First-principles data

Formula	System	Functional	Remark	Result
2×1-reconstructed Si(001), otherwise H-terminated	reaction Ge2H6(g) → GeH3* + GeH3* (dissociative adsorption; GeH3 goes to the Ge atom and GeH3 to the Si atom) at neighbouring atoms of two dimers in one row (bare Si and bare Ge), lateral cell area of 2.36 nm²	transition-state theory on rev-vdW-DF2//r2SCAN+rVV10	r2SCAN+rVV10 missed its lab check on barriers	log10 of the reaction rate per free site in s⁻¹ from the gas at 1 Torr and 400 °C 2.0; log10 of the reaction rate per free site in s⁻¹ from the gas at 1 Torr and 600 °C 1.9; log10 of the reaction rate per free site in s⁻¹ from the gas at 1 Torr and 800 °C 1.9; log10 of the reaction rate per free site in s⁻¹ from the gas at 1 Torr and 1000 °C 1.9; log10(k/s⁻¹) from the adsorbed state at 400 °C 8.0; log10(k/s⁻¹) from the adsorbed state at 600 °C 9.0
OH-covered amorphous SiO$_{2}$ (4.1 nm⁻²)	etch step (*O)2SiF2 + H2O(g) → (*O)SiF2(OH) + *OH (H2O breaking the Si-O back bond; once the site has reacted with 1 HF), site with one Si atom initially bonded to two F (1.57, 1.58 Å) and two O (1.59, 1.61 Å), 1.45 nm² surface cell	transition-state theory on ωB97M-V//r2SCAN+rVV10 with a CCSD(T) cluster correction	r2SCAN+rVV10 missed its lab check on barriers; one patch of a glass that a learned potential made; one site of one small amorphous model; the surface is metastable, as it has a lower form	log10 of the reaction rate per free site (s⁻¹) from the gas at 1 Torr and 25 °C -10.5; log10 of the reaction rate per free site (s⁻¹) from the gas at 1 Torr and 250 °C -5.2; log10 of the reaction rate per free site (s⁻¹) from the gas at 1 Torr and 600 °C -2.3; log10(k/s⁻¹) from the adsorbed state at 25 °C -10.1; log10(k/s⁻¹) from the adsorbed state at 250 °C -0.6; log10(k/s⁻¹) from the adsorbed state at 600 °C 4.4
Si(110), with one H on each top Si atom	etch step (*Si)(*SiH)2Si(OH) + H2O(g) → (*Si)(*SiH)Si(OH)2 + *SiH2 (H2O breaking the Si-Si chain bond), 1.25 nm² cell	transition-state theory on RPBE//r2SCAN+rVV10	r2SCAN+rVV10 missed its lab check on barriers	log10 of the reaction rate per free site in s⁻¹ from the gas phase at 1 Torr and 25 °C -33.8; log10 of the reaction rate per free site in s⁻¹ from the gas phase at 1 Torr and 250 °C -18.4; log10 of the reaction rate per free site in s⁻¹ from the gas phase at 1 Torr and 600 °C -10.1
2×1-reconstructed Ge(001), otherwise Cl-terminated	reaction Si2H6(g) → SiH3* + SiH3* (dissociative adsorption) at the two atoms of one dimer (bare Ge and bare Ge), lateral cell area of 2.56 nm²	transition-state theory on RPBE//r2SCAN+rVV10	r2SCAN+rVV10 missed its lab check on barriers; the saddle may be that of another motion	log10 of the reaction rate per free site in s⁻¹ from the gas at 1 Torr and 300 °C -4.4; log10 of the reaction rate per free site in s⁻¹ from the gas at 1 Torr and 400 °C -3.5; log10 of the reaction rate per free site in s⁻¹ from the gas at 1 Torr and 500 °C -2.8
otherwise hydrogen-covered (000$\bar{1}$) face of 4H-SiC with bilayer steps	reaction PH3(g) → PH2* + H* (dissociative adsorption) at two neighbouring atoms of a step's edge (bare Si and bare Si), lateral cell area of 2.62 nm²	transition-state theory on r2SCAN+rVV10	this method missed its lab check on barriers; a barrierless path may exist; a spin crossing wasn't calculated; a structure isn't fully relaxed; its electronic state is in doubt	log10 of the reaction rate per free site in s⁻¹ from the gas at 1 Torr and 1100 °C 3.5; log10 of the reaction rate per free site in s⁻¹ from the gas at 1 Torr and 1350 °C 3.4; log10 of the reaction rate per free site in s⁻¹ from the gas at 1 Torr and 1600 °C 3.4
bare β-Si3N4(0001)	etch step CH3F(g) → CH3 (on 1 N) + F (on 1 Si) (CH3F breaking its C-F bond), 1.50 nm² cell	transition-state theory on HSE06-D3(BJ)//r2SCAN+rVV10	not checked against measurements; a lower path may exist; the surface is metastable, as it has a lower form	log10 of the reaction rate per free site in s⁻¹ from the gas phase at 1 Torr and 250 °C 4.3; log10 of the reaction rate per free site in s⁻¹ from the gas phase at 1 Torr and 600 °C 3.6; log10(k/s⁻¹) for barrier crossing from the adsorbed state at 25 °C -0.6; log10(k/s⁻¹) for barrier crossing from the adsorbed state at 250 °C 5.0; log10(k/s⁻¹) for barrier crossing from the adsorbed state at 600 °C 8.1